| formula | space group | system | theory | remark | result |
|---|---|---|---|---|---|
| monoclinic CaCuF5 | C2/c | O substituting for F (site 1 of 3), 5% O | r2SCAN+D3(BJ)-ATM | not the ground state | net spin moment of the cell 9 μB; largest spin moment on one atom 1.262 μB |
| monoclinic Ca2HfZrSb4 | P2/m | neutral Sb-on-Hf antisite defect, 32-atom cell | rSCAN | - | density of states within about 0.4 eV of the Fermi level 0.213 states/eV per atom |